First-principles data

hybrid DFT (HSE06) run on hafnium zirconium oxide HfZrO4 (Pc), Al incorporated on the Hf sublattice paired with W incorporated on the Hf sublattice, polar orthorhombic phase, Hf and Zr in alternate (001) planes, charge 0, spin 1/2, about C1 symmetry, nucleus: Al with 6 O at 1.89 to 2.13 Å, part of the defect, 3.76 Å from the atom with the most spin finished: Voronoi spin population of the atom = 0.000 electrons